Simulation summary

Compound, System, Method, Result
polar orthorhombic (Pca21) ZrO2 with Sm on 6.25% of the cation sites and compensating vacancies on 1.56% of the O sites, "stress-free, one quasi-random Zr30Sm2O63 cell", r2SCAN+rVV10, mean q_B(Sm) 2.19 e; mean q_B(Zr) 2.69 e; mean q_B(O) -1.35 e
"Sm:Hf0.5Zr0.5O2 in the antipolar Pbca phase, 12.5 cation% Sm, with compensating V_O on 3.12% of O sites", "fully relaxed Hf14Zr14Sm4O62 supercell, one special quasi-random structure", r2SCAN+rVV10, mean q_B(Sm) 2.20 e; mean q_B(Hf) 2.72 e; mean q_B(Zr) 2.68 e; mean q_B(O) -1.36 e